DFT results

According to r2SCAN, amorphous Si85B15 oxynitride with 75% N (remark: a learned potential made the glass) has a static dielectric constant of 7.068.